Calculated properties

rev-vdW-DF2 run on CdHgO2 (space group Pmmn) (remark: doubtful: two programs disagree under rev-vdW-DF2) finished: energy of mixing from HgO and CdO in the Pnma structure = 60.83 meV/atom
r²SCAN run on CoPt2 (space group I41/amd), (110) surface, 8.0 Å film finished: surface energy = 2.11 J/m2
HSEsol run on Ta5Mo2 (space group I4/mmm) finished: density of states within about 0.2 eV of the Fermi level = 0.867 states/eV per atom
MVS run on Au3Sn4, (100) slab, about 8 Å thick (on the ordered crystal's own axes), with Bi for the outermost Sn finished: work function = 4.20 eV
HSE run on ScZr2Au6(100) surface (space group C2/m), 8.6 Å film finished: calculated band gap = 0.00 eV
r²SCAN run on MgCdTe2(010) surface (space group C2/m), 10.5 Å film finished: mean distance to the nearest neighbour = 2.884 Å, distance between the film's outermost nuclei = 8.664 Å, shortest distance between two atoms = 2.752 Å
r²SCAN+D3(BJ) run on Ba2GeO2S2(010) surface (space group P21/m), 9.2 Å film finished: calculated smallest direct gap = 3.536 eV
EV93 run on GaAl2N3(10-10) surface (space group P31m), 4.7 Å film finished: ionization energy = 4.87 eV
r²SCAN run on Hf2TiNi(110) surface (space group P4/mmm), 11.0 Å film finished: density of states within about 0.2 eV of the Fermi level = 1.074 states/eV per atom
GGA-PBEsol run on LaYAgAl(110) surface (space group P4mm), 10.1 Å film finished: surface energy = 1.06 J/m2
r²SCAN+D3(BJ) run on VTaO4 (space group P2/c), neutral O interstitial, 24-atom cell, from the pure elements finished: defect formation energy = 1.04 eV
GGA-PBEsol run on Hf3Zr2CN4(110) surface (space group I4/mmm), 6.8 Å film finished: surface energy = 1.68 J/m2
r²SCAN run on Ca3RhCu (space group P21/m) finished: density of states within about 0.4 eV of the Fermi level = 0.418 states/eV per atom
HSE12s run on BaSrCaLaTe4 (space group P2/m) finished: volume = 36.3 Å³/atom
DD-r²SCANH run on Sc2Ga3AlN6 (space group C2/m) finished: calculated widest gap near the Fermi level = 3.077 eV, calculated gap between filled and empty levels = 3.077 eV
PET-MAD-S 1.6 (machine-learned potential) run on Mg4Cd3Hg3S2Se8 (space group Pm) finished: volume = 27.3 Å³/atom
r²SCAN+rVV10 run on MnRu2As (space group P4/mmm), neutral As on the Mn site, 32-atom cell finished: density of states within about 0.4 eV of the Fermi level = 0.524 states/eV per atom, spin polarisation near the Fermi level = 61.07 %, net spin moment of the cell = 27.37 μB, largest spin moment on one atom = 3.741 μB
HSEsol run on Sr2ScBiO6(11-20) surface (space group R-3), 8.7 Å film finished: calculated band gap = 2.73 eV
HSE run on Ti5Sn3 (space group P63/mcm), Au dopant on a Sn site, 1 in 12 finished: density of states within about 0.4 eV of the Fermi level = 0.495 states/eV per atom
HSE run on TiPtAu, (001) film, about 8 Å thick (on the ordered crystal's own axes), with Ag for the outermost Au finished: density of states within about 0.2 eV of the Fermi level = 0.586 states/eV per atom
GGA-PBEsol run on Ba2CoN2 (space group I4/mmm), (001) surface, 19.0 Å film finished: calculated band gap = 0.00 eV
HSE run on L12 YPd3(111) surface (space group Pm-3m), 9.4 Å film finished: work function = 3.93 eV
GGA-PBEsol run on Rb4Mg2IClBr6 (space group C2/m) finished: energy of mixing from Rb2MgClBr3 and Rb2MgIBr3 in the Immm structure = -0.943 meV/atom
r²SCAN+SOC run on ScHfGe4 (space group Amm2) finished: density of states within about 0.2 eV of the Fermi level = 0.274 states/eV per atom
PET-OMat-S (machine-learned potential) run on Hf2ZrNbN3 (space group R3m) finished: energy of formation = -1.31 eV/atom
GW (G0W0 from r²SCAN) run on Cs2CoS2F (space group P-3m1), Tl dopant on a Cs site, 1 in 8 finished: calculated widest gap near the Fermi level = 1.590 eV, calculated gap between filled and empty levels = 1.590 eV
r²SCAN run on Ag2Cu(100) surface (space group P4/nmm), 9.9 Å film finished: surface energy = 1.20 J/m2
rev-vdW-DF2 run on ZnCdSn2S2Cl4 (space group C2/m) finished: hole mass (harmonic mean over directions) = 1.345 m_e, energy of mixing from CdSnSCl2 and ZnSnSCl2 in the Cmcm structure = -3.457 meV/atom
LDA run on Co2Pt3Ni4 (space group C2/m) finished: density of states within about 0.4 eV of the Fermi level = 1.306 states/eV per atom, spin polarisation near the Fermi level = -47.83 %, largest spin moment on one atom = 1.757 μB
r²SCAN+D3(BJ) run on Ti2Sn2SSe7 (space group P3m1), neutral Se vacancy (site 3 of 7), 36-atom cell finished: mean outward shift of the defect site's first shell of neighbours = 0.001 Å, largest shift of a host atom = 0.623 Å
HSE12s run on Ba2AuSb (space group P4/mmm), neutral vacancy on the Au sublattice, 32-atom cell finished: density of states within about 0.4 eV of the Fermi level = 0.290 states/eV per atom
HSE run on GaAl7Sb4As4 (space group Pmm2) finished: volume = 26.0 Å³/atom